DFT results

When Si on C's site next to vanadium (V, which isn't a vacancy) on Si's site in 4H-SiC (P63mc) (4H polytype, charge 0, spin 1/2, on the quasi-cubic site of C and the quasi-cubic site of Si, about C1 symmetry, nucleus: Si with 3 C at 1.88 to 1.89 Å and 1 Si at 2.19 Å, 3.77 Å from the atom with the most spin) is calculated with PBEsol on HSE06 geometries (remark: the isotropic part lacks core polarization), the ²⁹Si Fermi contact term is -20.8 MHz and the ²⁹Si dipolar hyperfine coupling T (A∥ = a_iso + 2T) is -1.71 MHz.